Computed values

## the reaction Ru(cymene)(chd)(g) + 32 H2O(g) → Ru(s) + 16 CO2(g) + 43 H2(g), chd: 1,3-cyclohexadiene, cymene: p-cymene
ωB97M(2) with measured sublimation enthalpies results
remark: the same calculation in ωB97M-V missed its lab check
ΔH_298K for the reaction: 13.90 eV

## reaction MoF6(g) + 2 NH3(g) → Mo(s) + N2(g) + 6 HF(g)
ωB97M-V with measured sublimation enthalpies results
remark: this method missed its lab check
ΔH_298K for the reaction: 0.56 eV

## reaction IrF6(g) + 3 H2O(g) → Ir(s) + 3/2 O2(g) + 6 HF(g)
ωB97M(2) with measured sublimation enthalpies results
remark: the same calculation in ωB97M-V missed its lab check
ΔH_298K for the reaction: 0.32 eV

## reaction Rh(C2H4)2Cp(g) + 18 H2O(g) → Rh(s) + 9 CO2(g) + 49/2 H2(g)
CCSD(T) with measured sublimation enthalpies results
ΔH_298K for the reaction: 6.69 eV